{"formula": "SnTe2", "sg": "P-3m1", "xc": "GGA-PBEsol", "unit-cell edge length a [Å]": 4.275, "cell parameter along the c axis [Å]": 5.713, "density [g/cm³]": 6.867, "mean distance to the closest neighbouring atom [Å]": 3.028, "minimum distance between any two atoms [Å]": 3.028}
{"formula": "MnNbO4", "sg": "I-4m2, No. 119", "case": "(100)-oriented surface, 3.9 Å thick film", "xc": "GGA-PBEsol", "CBM depth below vacuum [eV]": 5.42}
{"formula": "CuPN2", "sg": "I-42d", "case": "Pt substituting for P, 25% Pt", "xc": "r²SCAN", "unit-cell edge length a [Å]": 4.457, "cell parameter along the c axis [Å]": 8.222, "average bond length at the dopant site (4 nearest neighbors) [Å]": 2.049, "atomic volume change ΔΩ/Ω0 [%]": 6.536}
{"formula": "CdNiF4", "sg": "Cmmm", "xc": "r2SCAN+rVV10", "remark": "doubtful: it includes the strain energy of another functional's geometry", "heat of formation [eV atom⁻¹]": -2.35}
{"formula": "MnNi5Ga2", "sg": "Fmmm, No. 69", "xc": "PBEsol+DMFT", "largest long-lived d-shell local moment in the paramagnetic state [μ_B]": 3.534, "largest instantaneous d-shell magnetic moment [μ_B]": 3.694}
{"formula": "La3ZnIn2", "sg": "P-3m1, No. 164", "case": "(10-10)-oriented surface, 14.1 Å thick film", "xc": "GGA-PBEsol", "work function Φ [eV]": 3.13}
{"formula": "AgCu5", "sg": "Cmmm", "case": "(010) surface, 10.9 Å film", "xc": "DFT-LDA", "remark": "doubtful: it includes the strain energy of another functional's geometry", "γ_surf [J/m^2]": 2.00}
{"formula": "Ti3Ru2Pt", "sg": "P4/mmm", "case": "(110) surface, 4.4 Å film", "xc": "r2SCAN+SOC", "remark": "doubtful", "electronic DOS in a window of about ±0.2 eV centered on the Fermi energy [states/eV per atom]": 0.687}
{"formula": "ScMnGe", "sg": "P4/nmm, No. 129", "xc": "GGA-PBEsol", "heat of formation [eV atom⁻¹]": -0.60}
{"formula": "Mn5Fe3", "sg": "Cmmm", "case": "neutral Fe vacancy (next to 4 Fe and 8 Mn), 32-atom cell", "xc": "GGA-PBEsol", "remark": "doubtful: the cells may be in different spin or electronic states, so their differences needn't come from the stated change", "electronic DOS in a window of about ±0.4 eV centered on the Fermi energy [states/eV per atom]": 1.220, "spin polarisation in the vicinity of the Fermi level [%]": -3.87, "total spin moment per cell [μ_B]": 2.425, "largest local spin magnetic moment μ_spin [μ_B]": 1.643}
{"formula": "VPd2Zn", "sg": "P4/mmm, No. 123", "case": "(110)-oriented surface, 5.8 Å thick film", "xc": "HSE03", "electronic DOS in a window of about ±0.2 eV centered on the Fermi energy [states/eV per atom]": 0.615}
{"formula": "Cs4Re6Se13", "sg": "C2/c, No. 15", "case": "Os substituting for Re (site 2 of 3), 1 of 12 replaced", "xc": "DFT-LDA", "remark": "doubtful: it includes the strain energy of another functional's geometry", "energy of substitution [eV]": 1.34}
{"formula": "Ni2In2Bi", "sg": "P3m1, No. 156", "case": "(11-20)-oriented surface, 8.8 Å thick film", "xc": "MS-PBEl", "computed energy band gap [eV]": 0.00}
{"formula": "Mg9In2Sn", "sg": "P4/mmm", "case": "neutral In interstitial, 24-atom cell", "xc": "HSE", "electronic DOS in a window of about ±0.4 eV centered on the Fermi energy [states/eV per atom]": 0.339}
{"formula": "zircon gadolinium orthovanadate", "case": "As substituting for O, 1 of 24 replaced", "xc": "r²SCAN", "energy of substitution [eV]": 7.18}
{"formula": "GaAl2BN4", "sg": "I-4", "xc": "DD-r2SCANH", "computed maximum bandgap in the neighbourhood of the Fermi energy [eV]": 5.154, "computed occupied-unoccupied gap [eV]": 5.154}
{"formula": "MgYAu4Al2", "sg": "R-3m, No. 166", "case": "neutral Mg vacancy, supercell of 32 atoms", "xc": "SCAN+rVV10", "electronic DOS in a window of about ±0.4 eV centered on the Fermi energy [states/eV per atom]": 0.348}
{"formula": "LaAgInGa", "sg": "F-43m, No. 216", "case": "Cd substituting for In, 25% Cd doping", "xc": "GGA-PBEsol", "remark": "doubtful", "total spin moment per cell [μ_B]": 0.140, "largest local spin magnetic moment μ_spin [μ_B]": 0.008}
{"formula": "Y2Cu2Ga", "sg": "C2/c, No. 15", "case": "(010)-oriented surface, 8.1 Å thick film", "xc": "r2SCAN+SOC", "work function Φ [eV]": 3.39}
{"formula": "arsenic dioxide", "case": "Br substituting for O (site 1 of 3) in a sheet, 1 of 16 replaced", "xc": "optPBE-vdW", "total spin moment per cell [μ_B]": 1, "largest local spin magnetic moment μ_spin [μ_B]": 0.366}
{"formula": "Sr3AsP", "sg": "P3m1, No. 156", "xc": "PET-OMAD-S (machine-learned potential)", "mean atomic volume [Å3/atom]": 30.6}
{"formula": "In6TeS2Se3", "sg": "Cm", "case": "neutral Te-on-S antisite (site 2 of 2), 36-atom cell, from the pure elements", "xc": "rVV10", "defect formation energy [eV]": 0.76}
{"formula": "HfTaS2Se2", "sg": "C2/m, No. 12", "case": "freestanding sheet, 4 ML", "xc": "HSE06+D3(BJ)", "remark": "doubtful", "work function Φ [eV]": 5.03}
{"formula": "Ga2Al2P3As", "sg": "Cmm2", "xc": "GGA-PBEsol", "G_Hill [GPa]": 47.08, "VRH Young's modulus [GPa]": 118.6, "νH": 0.259, "theoretical Vickers hardness (Hv, empirical model) [GPa]": 7.110, "polycrystalline P-wave velocity [km s⁻¹]": 6.351, "aggregate shear-wave velocity VS [km s⁻¹]": 3.621}
{"formula": "Cu2BiO3", "sg": "P21/c, No. 14", "xc": "SevenNet-0 (machine-learned potential)", "Debye temperature from elastic constants [K]": 233.3}
{"formula": "dirubidium oxide", "sg": "R-3m, No. 166", "case": "neutral H in an interstitial position, 24-atom cell, Rb-rich growth conditions", "xc": "HSE", "remark": "doubtful: it includes the strain energy of another functional's geometry", "defect formation energy [eV]": -1.20}
{"formula": "TaNb4C5", "sg": "R-3m, No. 166", "case": "neutral C vacancy (site 1 of 3), supercell of 40 atoms", "xc": "HSE", "electronic DOS in a window of about ±0.4 eV centered on the Fermi energy [states/eV per atom]": 0.311}
{"formula": "MnAl2Ge", "sg": "Cmcm, No. 63", "xc": "DFT-LDA", "remark": "doubtful: it includes the strain energy of another functional's geometry", "heat of formation [eV atom⁻¹]": -0.19}
{"formula": "Ag4Cu", "sg": "C2/m", "case": "(100) surface, 9.4 Å film", "xc": "r²SCAN", "γ_surf [J/m^2]": 1.15}
{"formula": "BaCa2MgSnSiO8", "sg": "P3, No. 143", "xc": "HSE", "remark": "doubtful", "hole effective mass (harmonic mean over directions) [mₑ]": 3.072}
{"formula": "IrGe4", "sg": "P3121", "case": "In substituting for Ge (site 2 of 3), 1 in 24", "xc": "r2SCAN+rVV10", "energy of substitution [eV]": 0.29}
{"formula": "scandium orthotantalate", "sg": "P2/m, No. 10", "xc": "r2SCAN+D3(BJ)", "heat of formation [eV atom⁻¹]": -3.26}